{"formula": "CH3C(CH)O(ads) → CH3C(C)O(ads) + H(ads) on Si-terminated RhSi(011) (MnP type, axes b < a < c)", "xc": "r2SCAN+rVV10//rev-vdW-DF2", "remark": "not checked against measurements", "energy change of the surface reaction, each species adsorbed on its own [eV]": 0.82}
{"formula": "charge-compensated Sc-doped tetragonal Hf0.75Zr0.25O2 (P42/nmc) with Sc on 6.25% of cation sites and vacancies on 1.56% of O sites", "case": "fully relaxed Hf23Zr7Sc2O63 supercell, one special quasi-random structure", "xc": "DFT-HSE06", "remark": "not checked against measurements", "min(apc, bpc, cpc) [Å]": 5.063, "intermediate axis length of the pseudocubic unit cell [Å]": 5.063, "longest pseudocubic lattice parameter [Å]": 5.165}
{"formula": "amorphous InGaZnO4 (cooled at 270 K/ps)", "case": "In atom (neighbours O at 2.04, 2.09 and 2.30 Å; nearest metal Zn at 3.12 Å; 2.88 Å from the defect) with the most spin in its sphere at an O vacancy holding one H (charge 0; as H on metal; the missing O was bonded to 1 In, 1 Ga and 2 Zn; nearest metals Ga at 1.9 Å, Zn at 2.4 Å, Zn at 2.5 Å, In at 2.9 Å and Ga at 3.4 Å)", "xc": "DFT-r2SCAN", "remark": "a learned potential made the glass; this form is never the stable one in HSE06", "l = 0 component of the spin population in the atom's PAW augmentation sphere [electrons]": 0.195, "spin-up minus spin-down p occupancy of the atom's PAW sphere [electrons]": 0.109, "local d spin magnetization in the PAW sphere [electrons]": -0.007}
{"formula": "O⁻ production by DEA to gas-phase SOBr2 with SBr2 as the neutral fragment", "xc": "B2GP-PLYP-D3(BJ)//ωB97X-D3(BJ)", "remark": "not checked against measurements", "Eth (thermochemical, 0 K) [eV]": 2.79}
{"formula": "gas-phase reaction Zr(OMe)3(OSiMe3) → Zr(OMe)3 + OSiMe3", "xc": "ωB97M-V//PBE0-D3(BJ)", "remark": "not checked against measurements", "BDE_298 [kJ mol⁻¹]": 547.1, "ΔG_rxn at 298 K and 1 bar [kJ mol⁻¹]": 489, "ΔG_rxn at 500 K and 1 bar [kJ mol⁻¹]": 446, "ΔG_rxn at 700 K and 1 bar [kJ mol⁻¹]": 402}
{"formula": "Si4O5N2 on Si(001)", "case": "Si dangling bond (backed by three Si, a centre of the Pb family) near the interface, 0.9 Å into the Si from interface 1, total charge 0, reaction: Si-H + HF → Si-F + H2", "xc": "DFT-HSE06", "remark": "one path at one site in one model; the reactants have a lower arrangement; not checked against measurements", "Ea,fwd [eV]": 1.38, "reaction energy, ΔE [eV]": -0.58}
{"formula": "gas-phase silylation reaction TiF4 + Si2Cl6 → Ti(SiCl3)F3 + SiCl3F", "xc": "transition-state theory with Eckart tunneling on PBE0-D3(BJ)//ωB97X-D3(BJ)", "remark": "not checked against measurements; a far lower saddle may exist; another path may be far faster", "log10 rate constant (cm3 molecule-1 s-1, 100 °C, high-P limit)": -42.6, "log10 rate constant (cm3 molecule-1 s-1, 200 °C, high-P limit)": -36.7, "log10 rate constant (cm3 molecule-1 s-1, 300 °C, high-P limit)": -32.8, "log10 rate constant (cm3 molecule-1 s-1, 400 °C, high-P limit)": -30.1}
{"formula": "neutral Be atom interacting with a neutral Kr atom in vacuum", "case": "zero of energy at infinitely separated atoms, lowest electronic state obtained", "xc": "scalar-relativistic ωB97M-V", "remark": "not checked against measurements", "pair potential V(r) at r = 1.4 Å [eV]": 9.135, "pair potential V(r) at r = 1.5 Å [eV]": 6.482, "pair potential V(r) at r = 1.6 Å [eV]": 4.723, "pair potential V(r) at r = 1.8 Å [eV]": 2.725, "pair potential V(r) at r = 2 Å [eV]": 1.707, "pair potential V(r) at r = 2.2 Å [eV]": 1.100}
{"formula": "neutral Ne atom interacting with a neutral Pt atom in vacuum", "case": "energetically lowest electronic state obtained", "xc": "scalar-relativistic r2SCAN", "E(HOMO) at a distance of 0.25 Å [eV]": -5.79, "E(HOMO) at a distance of 0.3 Å [eV]": -7.32, "E(HOMO) at a distance of 0.35 Å [eV]": -7.30, "E(HOMO) at a distance of 0.4 Å [eV]": -7.19, "E(HOMO) at a distance of 0.45 Å [eV]": -6.90, "E(HOMO) at a distance of 0.5 Å [eV]": -6.40}
{"formula": "near-interfacial Si DB (three back bonds to C) with added F in model 3 of a stack of SiO2 on {0001}-oriented 4H-SiC", "case": "at a depth of 0.7 Å in 4H-SiC, measured from interface 1 between its Si face (0001) and SiO2", "xc": "DFT-HSE06", "remark": "one site in one model", "integrated spin density in charge state 0 [μ_B]": 0.00, "nearest-neighbor distance of the F atom, to Si, charge state 0 [Å]": 1.6, "IAO-based partial atomic charge on F at total charge 0 [e]": -0.54}
{"formula": "gas-phase dissociative ionization e⁻ + BMe2(OCH2CF3) → BMe2 + OCH2CF3⁺ (rearranged) + 2 e⁻", "xc": "PBE0-D3(BJ)//ωB97X-D3(BJ)", "remark": "not checked against measurements", "Eth (thermochemical, 0 K) [eV]": 13.61}
{"formula": "hydroxylated alpha-phase Al2O3 (0001) with 15.3 × 10¹⁴ bridging OH groups per cm²", "case": "N atom (in C9H17N2Zr; bonded to 2 C and Zr; one of 2 alike) of the adsorbed product of the step O-H* + ZrCp(NMe2)3 → O-Zr(C5H5)(NMe2)2* + HNMe2, surface concentration Γ = 0.73 nm⁻²", "xc": "r2SCAN on r2SCAN+rVV10 geometries", "remark": "the product may have lower forms", "ground-state partial charge on N from Bader analysis [e]": -1.29, "final-state Bader charge of N, including the core-hole charge [e]": -1.21, "adsorbate's uptake of Bader electrons in response to core ionisation (overstates the charge transfer)": 0.15, "highest minus lowest initial-state N 1s core-level shift (CLS) among like atoms [eV]": 0.34}
{"formula": "gas-phase dissociative ionization e⁻ + SiH3(OEt) → SiH2(OEt)⁺ + H + 2 e⁻", "xc": "B2GP-PLYP-D3(BJ)//ωB97X-D3(BJ)", "remark": "not checked against measurements", "Eth (thermochemical, 0 K) [eV]": 10.66}
{"formula": "Cl on Se's site in free-standing monolayer SnSe (puckered)", "xc": "r2SCAN+rVV10", "remark": "a shallow level, mostly set by the cell's size; depends on the cell's size; one charge is never the lowest in HSE06 (negative U); such values missed their lab check", "(+/0) thermodynamic transition level above the valence band edge [eV]": 1.13, "(+/0) thermodynamic transition level below the conduction band edge [eV]": 0.26, "defect level ε(+1/0) with respect to the vacuum level [eV]": -3.52}
{"formula": "β-Si3N4(0001) with 6.0 NH2 and 6.0 NH per nm²", "case": "C atom (in C6H16HfN2; bonded to 2 H, N and C; one of 2 alike) of the adsorbed product of the step N-H* + N-Hf(NEtMe)3* → (N)2Hf(NEtMe)2* + HNEtMe (earlier: Hf(NEtMe)4 binds at N-H and loses NEtMe as HNEtMe), coverage 0.67 per nm²", "xc": "r2SCAN on r2SCAN+rVV10 geometries", "remark": "the product may have lower forms", "ground-state partial charge on C from Bader analysis [e]": 0.41, "final-state Bader charge of C, including the core-hole charge [e]": -0.74, "adsorbate's uptake of Bader electrons in response to core ionisation (overstates the charge transfer)": 0.13, "highest minus lowest initial-state C 1s core-level shift (CLS) among like atoms [eV]": 0.25}
{"formula": "RhBe", "sg": "Pm-3m", "case": "(111)-oriented single crystal, current in the (111) plane at 90° to [10-1], completely diffuse boundary scattering at the surfaces", "xc": "r2SCAN + a Boltzmann size-effect model", "remark": "not checked against measurements; its bulk resistivity comes from a calculation that missed its lab check", "electrical resistivity at T = 295 K for a square cross-section interconnect line with 5 nm width [uOhm cm]": 16.8, "electrical resistivity at T = 295 K for a square cross-section interconnect line with 10 nm width [uOhm cm]": 11.3, "electrical resistivity at T = 295 K for a square cross-section interconnect line with 20 nm width [uOhm cm]": 8.56}